{"compound": "NbO5Sb", "space_group": "Cc, No. 9", "system": "v_O⁰ defect (next to 2 Sb), 28-atom supercell, elemental reference states", "method": "rSCAN", "remark": "doubtful: it includes the strain energy of another functional's geometry", "E_f [eV]": 2.7}
{"compound": "CdMgO3Zn", "space_group": "Cm, No. 8", "method": "SevenNet-l3i5 (machine-learned potential)", "VRH shear modulus G [GPa]": 31.74, "modulus of elasticity (Hill average) [GPa]": 86.95, "max. Γ phonon freq. (computed cell) [cm-1]": 555.8, "energy of mixing ΔE_mix (reference states: MgZn2O3 and MgCd2O3, both in space group P3m1) [meV atom⁻¹]": 1.218, "Poisson's ratio ν_H in the Hill approximation": 0.369, "polycrystalline longitudinal elastic wave velocity v_l [km s⁻¹]": 5.529}
{"compound": "Ag8S3O", "space_group": "F-43m", "method": "LDA", "remark": "doubtful: the cell and its end members may not have kept one structure", "energy of mixing ΔE_mix (reference states: Ag2O and Ag2S, both in space group Pn-3m) [meV atom⁻¹]": 36.48}
{"compound": "ScAlO3 perovskite", "space_group": "Pnma", "system": "(001) surface, 9.9 Å film", "method": "GGA-PBEsol", "computed minimum direct energy gap [eV]": 3.534}
{"compound": "C", "system": "P substituting for C in a sheet, 3.12% P", "method": "GGA-PBE", "total magnetic moment per cell [μB]": 1, "largest local spin magnetic moment μ_spin [μB]": 0.052}
{"compound": "hexagonal close-packed Rh", "system": "(10-11) face, 12.3 Å thin film", "method": "optB88-vdW", "E_vac − E_F [eV]": 5.4, "experiment": "Rh (fcc, Fm-3m): work function 4.8 eV (photoelectric)"}
{"compound": "CMoNTa", "space_group": "P-6m2, No. 187", "system": "B_C defect, doped with 25% boron", "method": "LDA", "average DOS within approximately ±0.4 eV of the Fermi level [states/eV per atom]": 0.535}
{"compound": "vacancy-ordered double perovskite Rb2SnBr6", "space_group": "Fm-3m", "method": "HSE06@PBE", "computed energy of the lowest unoccupied state relative to the highest occupied state [eV]": 2.317}
{"compound": "Mo2S7SeW2", "space_group": "Pm, No. 6", "method": "PBE+D3(BJ)", "average distance from Mo to its 6 nearest neighbors [angstrom]": 2.424}
{"compound": "STeW", "space_group": "R3m, No. 160", "system": "isolated sheet, thickness of 4 layers", "method": "LDA", "remark": "doubtful", "E_vac − E_F [eV]": 3.2}
{"compound": "AlGa4P5", "space_group": "Imm2, No. 44", "system": "(100) face, 3.9 Å thin film", "method": "GGA-PBE", "ionization energy [eV]": 5.7}
{"compound": "rhombohedral perovskite KNbO3", "system": "Cd_K defect, 1 out of 7", "method": "PET-OMat-S (machine-learned potential)", "substitutional energy [eV]": 3.1}
{"compound": "GaInN2", "space_group": "R3m, No. 160", "system": "(11-20) face, 10.2 Å thin film", "method": "r²SCAN", "ionization energy [eV]": 5.5}
{"compound": "Al4Cu3", "space_group": "C2/m, No. 12", "system": "(100) face, 4.4 Å thin film", "method": "EAM (force field)", "γ_surf [J/m^2]": 1.2}
{"compound": "Hf2SSeSi2", "space_group": "P4mm, No. 99", "method": "GGA-PBEsol", "remark": "doubtful", "VRH shear modulus G [GPa]": 87.63, "modulus of elasticity (Hill average) [GPa]": 214.4, "single-crystal elastic constant C11 [GPa]": 254.4, "single-crystal elastic constant C12 [GPa]": 78.66, "single-crystal elastic constant C13 [GPa]": 88.98, "single-crystal elastic constant C33 [GPa]": 162.9}
{"compound": "Pt4S4Se3Te", "system": "isolated sheet", "method": "HSE06@PBE", "remark": "doubtful", "EA [eV]": 4.7}
{"compound": "S3SeZn4", "space_group": "Cm, No. 8", "method": "GGA-PBE", "minimum interatomic distance [angstrom]": 2.345}
{"compound": "Ba2CdAs2", "space_group": "Cmc21", "system": "(100) surface, 9.1 Å film", "method": "r²SCAN", "EA [eV]": 2.6}
{"compound": "Ta3CN2", "space_group": "R32", "system": "Mo substituting for Ta, 1 in 12", "method": "r2SCAN+SOC", "remark": "doubtful: it includes the strain energy of another functional's geometry", "substitutional energy [eV]": 0.5}
{"compound": "Ag6SnZn", "space_group": "Pmm2, No. 25", "method": "SCAN", "average DOS within approximately ±0.4 eV of the Fermi level [states/eV per atom]": 0.277}
{"compound": "GeO4Si", "space_group": "Pmn21, No. 31", "system": "v_Ge⁰ defect, 48-atom supercell, elemental reference states", "method": "optB88-vdW", "remark": "doubtful: it includes the strain energy of another functional's geometry", "E_f [eV]": 9.9}
{"compound": "alpha-O3Ti2", "system": "Sn_Ti defect, doped with 25% tin", "method": "r²SCAN", "remark": "doubtful", "average DOS within approximately ±0.4 eV of the Fermi level [states/eV per atom]": 0.666}
{"compound": "InAlSe2Te", "space_group": "Cm", "method": "PBE+D3(BJ)", "a [angstrom]": 6.826, "cell parameter along the b axis [angstrom]": 3.874, "c-axis lattice parameter [angstrom]": 9.632, "mass density [g/cm³]": 5.572, "⟨d_NN⟩ [angstrom]": 2.619, "lattice angle β of the conventional cell [degrees]": 90.28}
{"compound": "InNi2Sb", "space_group": "Pmn21, No. 31", "method": "GGA-PBEsol", "a [angstrom]": 3.843, "cell parameter along the b axis [angstrom]": 6.098, "c-axis lattice parameter [angstrom]": 5.477, "mass density [g/cm³]": 9.159, "⟨d_NN⟩ [angstrom]": 2.560, "minimum interatomic distance [angstrom]": 2.511}